First-principles data

crystal  symmetry  system  theory  electron effective mass [m₀]
rhombohedral Zn3Mg4O7  No. 166  under biaxial strain of -2% in the (0001) plane  GGA-PBEsol  0.33
monoclinic InAlCdS2Te2  No. 5  -  mBJ  0.27